DFT results

[r2SCAN+rVV10] Pm-3m SrHg(111) on Cm ScAl3N4(010) [wurtzite (11-20)] (remark: this method failed a lab check: work of separation): work of separation = 1.16 J/m²
[r2SCAN] Be₂OsNi₂Pa(221) surface (space group Cmmm), treated as non-magnetic: work function = 4.15 eV
[r2SCAN+rVV10 with HSE06 band edges] F-43m AlP(100) on Fm-3m MgSe(100): valence offset (film less substrate) = 0.819 eV, conduction offset (film less substrate) = 0.548 eV
[r2SCAN+rVV10 with HSE06 band edges] P42/mnm SnO2(100) on Pn-3m SiC2N4(100), fit 4: valence offset (film less substrate) = -1.12 eV, conduction offset (film less substrate) = -3.83 eV
[r2SCAN+rVV10] MgBr₂(0001) [P-3m1] on ZrCl₂(0001) [R3m]: work of separation = 0.192 J/m², shortest distance across = 3.54 Å, interface dipole = 0.0319 eV
[HSE06 with r2SCAN's spin-orbit shift] PtSe2 on Bi2Te2S: calculated upper sheet's gap = 1.74 eV
[r2SCAN+rVV10 with HSE06 band edges] I4122 CdAs2(110) on P4/ncc Sr3SiO5(110): valence offset (film less substrate) = 1.28 eV, conduction offset (film less substrate) = -3.42 eV
[HSE06 + SOC] interface of In₀.₇₅Ga₀.₂₅As₀.₈₁₂₅Sb₀.₁₈₇₅ with In₀.₂₅Al₀.₇₅As₀.₁₈₇₅Sb₀.₈₁₂₅, coherently strained to (001)-oriented InAs: electron barrier from the first layer into the second = 1.28 eV, hole barrier from the first layer into the second = -0.0613 eV, calculated first layer's gap = 0.164 eV, calculated second layer's gap = 1.38 eV